Computed values

DFT-r2SCAN run on AlLaCa [P6₃/mmc] finished: field gradient Vzz (Ca) = 0.23 ×10²¹ V/m², field gradient's asymmetry (Ca) = 0.00, quadrupole coupling size (Ca) = 0.232 MHz, highest NQR line (Ca) = 0.050 MHz, field gradient Vzz (La) = -7.88 ×10²¹ V/m², field gradient's asymmetry (La) = 0.00
DFT-r2SCAN run on HfScLiS₄ [Imma] finished: energy above hull = 0.0 meV/atom, cohesive energy = 5.34 eV/atom, density = 4.02 g/cm³, formation energy with spin-orbit coupling = -1.937 eV/atom
DFT-r2SCAN run on Eu3NbO6 [P21/c] finished: electrons per atom (filled shells, O 2p) = 4.8, band centre from the valence band top (filled shells, O 2p) = -4.57 eV
DFT-r2SCAN run on In₅AgLa₆ [Cmmm] finished: mean Bader basin volume (La) = 26.3 Å³, mean Bader basin volume (Ag) = 30.7 Å³, mean Bader basin volume (In) = 36.0 Å³
r²SCAN+rVV10 run on HfCaSb₂ [R3m] finished: permittivity at 633 nm (ε1) = 4.7, permittivity at 633 nm (ε2) = 8.3
DFT-r2SCAN run on YO₂ [P1̄] finished: nearest neighbours (O–O) = 1.34 Å, nearest neighbours (Y–O) = 2.20 Å
r²SCAN+rVV10 run on NaCl-type lanthanum monotelluride finished: permittivity at 633 nm (ε1) = 0.22, permittivity at 633 nm (ε2) = 4.5
r²SCAN+U run on MgFeScO4 [Imma] finished: mean Bader charge (Mg) = 1.75 e, mean Bader charge (Fe) = 1.86 e, mean Bader charge (Sc) = 2.08 e, mean Bader charge (O) = -1.42 e
DFT-r2SCAN run on RuGaSr₄O₈ [Cmmm] finished: electron mass (along a) = 5.8 m_e, electron mass (along c) = 6.7 m_e, electron mass (along b) = 8.5 m_e
DFT-r2SCAN run on Pt₄RhTi [C2/m] finished: bulk modulus = 260 GPa
DFT-r2SCAN run on V2Co3Si [P63/mmc] finished: elastic constant (C11) = 345 GPa, elastic constant (C12) = 137 GPa, elastic constant (C13) = 67.8 GPa, elastic constant (C33) = 344 GPa, elastic constant (C44) = 105 GPa
DFT-HSE06 run on GaTi5Se8 [P1] finished: calculated band gap = 0.4 eV
r²SCAN+rVV10 run on CuGdSrTeSe₂ [Cmcm] finished: electron effective mass = 0.75 electron masses
r²SCAN+rVV10 run on MnCPH6Cl3 [P1] finished: nearest neighbours (C–H) = 1.09 Å, nearest neighbours (P–H) = 1.39 Å, nearest neighbours (H–Cl) = 2.47 Å, nearest neighbours (Mn–Cl) = 2.49 Å
DFT-r2SCAN run on Ga-1212 GaCu₂EuSr₂O₇ finished: site moments (Eu) = 6.05 μB
DFT-r2SCAN run on InRh₃La₂ [R3̄m] finished: volume = 20 Å³ per atom